- O interstitial in an Pt(111)-electroded amorphous HfO2 stack, 2.9 Å inside the electrode from interface 1, 9.9×10¹³ per cm²: GGA-PBEsol (remark: one site in one model; not checked against measurements) formation energy at the electrode's Fermi level (against O2 molecules) 1.14 eV
- free-standing ZrO2 slab (parent phase: polar orthorhombic Pca21, orientation: (111), cation layers: 2), polar axis c, in-plane lattice relaxed, with areas as cut, bare, faces named by its polarization as cut: HSE06 on r2SCAN+rVV10 geometries (remark: not checked against measurements; the film left that phase as it relaxed, and what it became depends on the search; the k-mesh can miss a band edge) ionisation energy (polarization's positive face) 8.17 eV, ionisation energy (polarization's negative face) 8.54 eV, electron affinity (polarization's positive face) 2.42 eV, electron affinity (polarization's negative face) 2.79 eV, calculated band gap (counting any surface states) 5.75 eV